* Ba$_{3}$Zr$_{3}$Sn$_{2}$C$_{2}$ (P-4m2): RPBE density of states N(E) averaged over approximately E$_{F}$ ± 0.2 eV 0.728 states/eV per atom